We ran DFT (r2SCAN) on hexagonal P1 Ru1 Tm1 (P-62m) (species: N2) and found that its negative of the reaction energy for N2 uptake is 5.22 eV per molecule and its first-step N2 uptake by mass is 1.7 %.